rSCAN run on Ba2AlTaO6 (space group Fm-3m) finished: V/N = 12.6 Å³ per atom
DFT-PBEsol run on Fe6Al3VSi2 (iron aluminum vanadium silicide) (space group Cmmm, orthorhombic) finished: V/N = 10.9 Å³ per atom